DFT results

We ran r²SCAN on the rubidium gold hydride Rb7Au5H2 in #71 and found that its ε1 at 633 nm is 1.3 and its ε2 at 633 nm is 0.95.